Calculated properties

Calculations on In2GaAl2Sb5 [Imm2] with PET-OMat-S (machine-learned potential) yield a B_0 of 42 GPa.
Calculations on TiVCo₂Si₂ [Pmn2₁] (biaxial ε_∥ = +0.75%, (001) plane) with PET-MAD-S 1.6 (machine-learned potential) yield a mean atomic volume of 12.3 A^3/atom.